Simulation summary

When Ga2GeMgN4 [I-42m, #121] is calculated with r2SCAN, the bulk elastic modulus is 181 GPa. We ran r2SCAN on S4Zr3 [Cmmm, #65] and found that its bulk elastic modulus is 103 GPa.